{"formula": "bulk crystalline ScF3", "sg": "Pm-3m", "case": "etch reaction ScF3(s) + CH3SH(g) → ScF2(SCH3)(g) + HF(g)", "xc": "rev-vdW-DF2//r²SCAN+rVV10", "remark": "only r2SCAN+rVV10 has a lab check's verdict", "overall reaction energy per atom removed [eV]": 4.19}
{"formula": "(CH3)3CNH2* → CH3C(CH2)(CH3)NH2* + H* on Rh(111) with 1.3 hfac ligands per nm² preadsorbed", "case": "1.57 nm² cell, hfac: hexafluoroacetylacetonate", "xc": "r²SCAN+rVV10//rev-vdW-DF2", "remark": "the same calculation in rev-vdW-DF2 missed its lab check on clean surfaces' barriers; the slab's lower magnetic state isn't used; the clean surface's cell may differ in width", "energy of the transition state less that on the clean surface, both relative to the gas [eV]": -0.41}
{"formula": "amorphous InZnO_x (In/Zn = 1/3)", "case": "In atom (bonded to 5 O at 2.09 to 2.22 Å), defect-free, quenched sample 7", "xc": "LAK on r²SCAN geometries", "remark": "such values missed their lab check, which had only other elements; a learned potential made the glass", "quadrupole coupling C_Q of ¹¹⁵In [MHz]": 148}
{"formula": "interstitial O near the HfSiO4/Si(001) interface", "case": "0.8 Å into the Si from interface 2, the lower (001) face of Si against HfSiO4, bonded to 2 Si at charge 0, bonded to 1 Hf + 1 Si at charge -2, Fermi level at the VBM of Si, against O2 molecules", "xc": "HSE06 hybrid DFT", "remark": "one site in one model; its depth differs with its charge; not checked against measurements", "formation energy (charge -1) [eV]": -0.96}
{"formula": "hexagonal La2O3", "case": "N-Sr pair (N_O–Sr_La), charge +3, at a 4-fold site of O, C1 but nearly Cs symmetry, local vibrational mode: the 3rd highest of 3, mostly of atoms other than the defect's N", "xc": "r2SCAN meta-GGA", "remark": "its lab check passed, but had no case like this", "isotope shift of the harmonic wavenumber (¹⁵N in place of ¹⁴N at the defect's N) [cm-1]": -2.0}
{"formula": "ordered Hf0.5Zr0.5O2", "sg": "Pc", "case": "Co incorporated on the Hf sublattice, polar orthorhombic phase, Hf and Zr in alternate (001) planes, charge -2, spin 3/2, about C1 symmetry, nucleus: Hf with 7 O at 2.04 to 2.30 Å, 3.71 Å from the atom with the most spin", "xc": "r²SCAN on HSE06 geometries", "net spin on the atom (in its Voronoi cell) [electrons]": 0.002}
{"formula": "the reaction H2O* + F* → HF* + OH* on Ru(0001) precovered with 11.8 F per nm²", "case": "1.02 nm² cell", "xc": "r²SCAN+rVV10//rev-vdW-DF2", "remark": "the same calculation in rev-vdW-DF2 missed its lab check on clean surfaces' barriers; it binds differently on the clean surface", "energy of the transition state less that on the clean surface, both relative to the gas [eV]": 0.89}
{"formula": "conversion of surface-bound N2H4 to surface-bound NH2NH and one H adatom on Ir(111) with acac preadsorbed at an areal density of 3.1 nm⁻²", "case": "1.61 nm² cell, acac: acetylacetonate", "xc": "harmonic transition-state theory on RPBE//rev-vdW-DF2", "remark": "the layer rearranges into a lower form than its reference; the layer rearranges into a higher form than its reference, and a lower one may exist; the layer has a lower arrangement that the search missed; the barrier may be too high, as the path starts above the reactants' lowest state; the search may have missed a lower arrangement of the layer", "log10 of the backward rate constant in s⁻¹ (300 °C, per site at unit coverages)": 4.9}
{"formula": "hydroxyl-covered m-HfO2(-111) with terminal OH at 2.3/nm², bridging OH at 2.3/nm² and H2O at 2.3/nm²", "case": "surface Hf atom (bonded to 6 O, and to S of the adsorbate; 2.0 Å below the adsorbate-free surface's top heavy atom) beside intact adsorbed EtSH, coverage 0.76 per nm²", "xc": "r²SCAN ΔSCF on r²SCAN+rVV10 geometries", "remark": "its lab check passed, but had no case like this; less sure for a transition metal in a compound", "core-level Hf 4f7/2 binding-energy shift (relative to the substrate's own line) [eV]": 0.19, "initial-state part of the Hf 4f7/2 shift (relative to the substrate's own line) [eV]": 0.16, "final-state (screening) part of the Hf 4f7/2 shift (relative to the substrate's own line) [eV]": 0.03}
{"formula": "nitrogen-vacancy–hydrogen complex near the interface of Al2O3-capped GaN(0001)", "case": "0.9 Å into the GaN from interface 2, the N face, (000-1), of GaN against Al2O3", "xc": "HSE06 hybrid DFT", "remark": "one site in one model; the passivant doesn't stay bonded at the defect", "net spin moment (charge state +2) [μB]": 0.00, "length of the H atom's shortest bond, to N (charge state +2) [Å]": 1.020, "intrinsic atomic orbital (IAO) charge of the H atom (charge state +2) [e]": 0.29}
{"formula": "GaN(10-10) with coadsorbed NH2 (one on each surface Ga) and H (one on each surface N)", "case": "etch step *Ga + *NH2 + HF(g) → *Ga-F + NH3(g) (HF turning NH2 into NH3; once the site has reacted with 1 HF), 0.99 nm² cell", "xc": "r²SCAN+rVV10", "change in the cell's outward dipole (after the step, with any gaseous product gone, from the surface before the step) [e Å]": -0.14}
{"formula": "amorphous InZnO_x (In/Zn = 5/1)", "case": "In atom (bonded to 5 O; 3.93 Å from the defect) at interstitial H (charge +1; as a hydroxyl; nearest metals Zn at 2.4 Å, In at 2.7 Å, In at 2.8 Å, In at 3.0 Å and In at 3.5 Å)", "xc": "HSE06 on r²SCAN geometries", "remark": "such values missed their lab check, which had only other elements; a learned potential made the glass", "quadrupole coupling C_Q of ¹¹⁵In [MHz]": 263}